DFT results

| compound | space group | case | method | remark | result |
|---|---|---|---|---|---|
| ZnO | - | Ag-Si pair (Ag_Zn–Si_Zn), charge +2, spin 1/2, about C1 symmetry, nucleus: Zn with 4 O at 1.96 to 1.98 Å, 3.1 Å from the atom with the most spin | PBEsol on HSE06 geometries | - | site spin magnetisation (Voronoi-cell integration) 0.017 electrons |
| Si | - | Be on a lattice site (Be_Si), charge -1, spin 1/2, about Cs symmetry, nucleus: Si with 4 Si at 2.36 to 2.38 Å, 5.78 Å from the atom with the most spin, mean of 2 alike | hybrid DFT (HSE06) | probably depends on the cell's size | site spin magnetisation (Voronoi-cell integration) 0.034 electrons; s-projected spin magnetization within the atom's PAW sphere 0.002 electrons; Np↑ − Np↓ in the atom's PAW sphere 0.015 electrons; d-projected spin magnetization within the atom's PAW sphere 0.001 electrons |
| sinoite (Si2N2O) | - | Co at the Si position (Co_Si), charge +1, spin 3, about C1 symmetry, nucleus: Co with 1 O at 1.74 Å and 3 N at 1.80 to 1.91 Å, part of the defect and with the most spin | r2SCAN on HSE06 geometries | - | site spin magnetisation (Voronoi-cell integration) 3.045 electrons |
| GaN | - | Ag at the Ga position (Ag_Ga), charge 0, spin 1, about Cs symmetry, nucleus: Ag with 4 N at 2.13 to 2.18 Å, part of the defect, 2.18 Å from the atom with the most spin | DD-PBE0 on HSE06 geometries | - | site spin magnetisation (Voronoi-cell integration) 0.460 electrons |
| zircon (ZrSiO4) | - | Y at the Zr position (Y_Zr), charge 0, spin 1/2, about C1 symmetry, nucleus: Si with 4 O at 1.61 to 1.66 Å, 2.93 Å from the atom with the most spin | PBEsol on HSE06 geometries | the defect's images may have set the spin's place | site spin magnetisation (Voronoi-cell integration) -0.002 electrons |
| HfZrO4 | Pc | F on O's site next to La on Hf's site, polar orthorhombic phase, Hf and Zr in alternate (001) planes, charge -1, spin 1/2, on the O site with 1 Hf and 2 Zr at a mean 2.11 Å, about C1 symmetry, nucleus: La with 7 O at 2.21 to 2.82 Å and 1 F at 2.44 Å, part of the defect, 3.83 Å from the atom with the most spin | hybrid DFT (HSE06) | - | site spin magnetisation (Voronoi-cell integration) 0.003 electrons; d-projected spin magnetization within the atom's PAW sphere 0.001 electrons; f-projected spin magnetization within the atom's PAW sphere 0.001 electrons |
| β-Si3N4 | - | Rh interstitial (Rh_i), charge -2, spin 1/2, about C3h symmetry, nucleus: Rh with 3 Si at 2.45 to 2.47 Å and 3 N at 2.55 to 2.58 Å, part of the defect and with the most spin | PBEsol on HSE06 geometries | this charge is never the stable one | site spin magnetisation (Voronoi-cell integration) 0.288 electrons |
| InP | - | Cd-Cd pair (Cd_In–Cd_In), charge -1, spin 1/2, about C2v symmetry, nucleus: P with 3 In at 2.54 to 2.55 Å and 1 Cd at 2.58 Å, 4.14 Å from the atom with the most spin, mean of 2 alike | PBEsol on HSE06 geometries | probably depends on the cell's size | site spin magnetisation (Voronoi-cell integration) 0.076 electrons |
| Ge | - | B-S pair (B_Ge–S_Ge), at the measured lattice, charge 0, spin 1/2, about Cs symmetry, nucleus: Ge with 3 Ge at 2.42 to 2.43 Å, with the most spin | hybrid DFT (HSE06) | - | site spin magnetisation (Voronoi-cell integration) 0.466 electrons; s-projected spin magnetization within the atom's PAW sphere 0.053 electrons; Np↑ − Np↓ in the atom's PAW sphere 0.215 electrons; d-projected spin magnetization within the atom's PAW sphere -0.001 electrons |
| tetragonal rutile SnO2 | - | Ga-H pair (Ga_Sn–H_i), charge +1, spin 1/2, about C1 symmetry, nucleus: Sn with 6 O at 2.06 to 2.07 Å, 4.77 Å from the atom with the most spin | PBEsol on HSE06 geometries | - | site spin magnetisation (Voronoi-cell integration) -0.001 electrons |
| hexagonal La2O3 | P-3m1, No. 164 | N-N pair (N_O–N_O), charge +2, spin 1, on the O site with 6 La at a mean 2.73 Å and the O site with 4 La at a mean 2.39 Å, about Cs symmetry, nucleus: N with 1 N at 1.26 Å and 3 La at 2.46 to 2.61 Å, part of the defect, 1.26 Å from the atom with the most spin | r2SCAN on HSE06 geometries | - | site spin magnetisation (Voronoi-cell integration) 0.788 electrons |
| m-HfO2 | - | Al-Ta pair (Al_Hf–Ta_Hf), charge +1, spin 1/2, about C1 symmetry, nucleus: Al with 6 O at 1.84 to 2.10 Å, part of the defect, 2.08 Å from the atom with the most spin | r2SCAN on HSE06 geometries | a lower, rearranged state exists | site spin magnetisation (Voronoi-cell integration) -0.008 electrons |